First-principles data

Calculations on weberite-type La₃NbO₇ (#62) with HSE06 (remark: doubtful) yield a conduction-band effective mass of 1.62 m₀.